DFT results

DD-r2SCANH gives rhombohedral BiCsSSe [R3m, #160] (+1.6% biaxial strain parallel to (0001), zero out-of-plane strain) a calculated band gap of 1.89 eV.
GLLB-SC predicts that tetragonal GeO$_{8}$Zr$_{3}$ [I$\bar{4}$2m, #121] (3 GPa) has a calculated band gap of 7.26 eV.